First-principles data

- Nb2AsP (space group #44), +0.5% [100] uniaxial strain: PBE lowest optical phonon at the zone centre (negative if imaginary) 153.7 cm⁻¹
- willemite-II Si3N4 (space group I-43d): PW91 lowest optical phonon at the zone centre (negative if imaginary) 276.8 cm⁻¹
- Ce3ZrO8 (space group C2/m): MACE-MPA-0+D3(BJ) (machine-learned potential) lowest optical phonon at the zone centre (negative if imaginary) 59.97 cm⁻¹
- Al2PAs (space group #115): LDA lowest optical phonon at the zone centre (negative if imaginary) 118.8 cm⁻¹
- Ga2BP3 (space group #44), +1.5% (001) biaxial strain: PBEsol lowest optical phonon at the zone centre (negative if imaginary) 105.0 cm⁻¹
- La4Y2O9 (space group R3): r²SCAN lowest optical phonon at the zone centre (negative if imaginary) 87.11 cm⁻¹
- wurtzite CdS (space group P63mc): Stillinger-Weber (force field) lowest optical phonon at the zone centre (negative if imaginary) 96.47 cm⁻¹
- indium gallium selenide (InGaSe2) (space group #123): PET-OMAD-S (machine-learned potential) lowest optical phonon at the zone centre (negative if imaginary) 42.88 cm⁻¹
- rhombohedral Sb, (0001)-plane biaxial strain: +2%, cell clamped out of plane: SevenNet-0 (machine-learned potential) lowest optical phonon at the zone centre (negative if imaginary) 90.11 cm⁻¹
- intermetallic AgAuAl (space group #160): EAM (force field) (remark: doubtful: it relaxed to a cell whose proportions differ from the given one's by over 8%) lowest optical phonon at the zone centre (negative if imaginary) 49.31 cm⁻¹
- tin silicide (SnSi2) (space group #44), in the GeSi2 lattice: PBEsol lowest optical phonon at the zone centre (negative if imaginary) 28.88 cm⁻¹
- lead zirconium niobium oxide (Pb3ZrNb2O9) (space group #25): SevenNet-l3i5 (machine-learned potential) lowest optical phonon at the zone centre (negative if imaginary) -39.36 cm⁻¹
- intermetallic In2NiSn (space group #225): PBE lowest optical phonon at the zone centre (negative if imaginary) -67.91 cm⁻¹
- intermetallic WMo3 (space group #51): PET-MAD-S 1.6 (machine-learned potential) lowest optical phonon at the zone centre (negative if imaginary) 93.49 cm⁻¹
- AlBN2 (space group #160), -1% (0001) biaxial strain: PBE lowest optical phonon at the zone centre (negative if imaginary) 304.4 cm⁻¹
- SiO2 (space group #141): PBE lowest optical phonon at the zone centre (negative if imaginary) 335.4 cm⁻¹
- lithium beryllium tin germanide (LiBe2SnGe) (space group #129): PET-OMAD-S (machine-learned potential) lowest optical phonon at the zone centre (negative if imaginary) 59.30 cm⁻¹
- intermetallic Na2InSn (space group #194): PBE+D3(BJ) (remark: doubtful) lowest optical phonon at the zone centre (negative if imaginary) -49.06 cm⁻¹
- cadmium manganese selenide (CdMnSe2) (space group #156): PET-OMat-S (machine-learned potential) (remark: not the ground state) lowest optical phonon at the zone centre (negative if imaginary) 37.37 cm⁻¹
- intermetallic RuAl2 (space group #139): LDA lowest optical phonon at the zone centre (negative if imaginary) 256.3 cm⁻¹
- In2AlAs2Sb (space group #156): PBE lowest optical phonon at the zone centre (negative if imaginary) 27.92 cm⁻¹
- intermetallic RuNi (space group #123), in the RuIr lattice: MACE-MPA-0 (machine-learned potential) lowest optical phonon at the zone centre (negative if imaginary) 88.41 cm⁻¹
- lithium gallium sulfide (LiGaS2) (space group #164), -3% (0001) biaxial strain: PBEsol lowest optical phonon at the zone centre (negative if imaginary) 166.2 cm⁻¹, mean electronic relative permittivity 7.482, long-wavelength refractive index (mean over directions) 2.735
- GeSi3 (space group #10), +1% [100] uniaxial strain: PET-OMAD-S (machine-learned potential) lowest optical phonon at the zone centre (negative if imaginary) 70.10 cm⁻¹